compound  system  method  remark  activation barrier with respect to the separately adsorbed reactants [eV]
reaction Ru(Me-amd)2* + O* → Ru(CH3NC(CH3)NCH2)(Me-amd)* + OH* on Ru(0001)  Me-amd: N,N'-dimethylacetamidinate  RPBE//rev-vdW-DF2  -  1.59
reaction Rh(C2H4)2(Cp)* + O* → Rh(cyclo[CCHCHCHCH])(C2H4)2* + OH* on Rh(111) precovered with 5.1 O per nm²  1.57 nm² cell  r2SCAN+rVV10//rev-vdW-DF2  the same calculation in rev-vdW-DF2 missed its lab check on clean surfaces' barriers; the slab's lower magnetic state isn't used  1.11